First-principles data

Within evGW@r²SCAN, PbSnSe2 (space group P2_1/m) (on the lattice of PbSnS2) (remark: doubtful: the gap is so narrow that the bands may be crossed or inverted) is found to have a calculated smallest direct gap of 0.303 eV.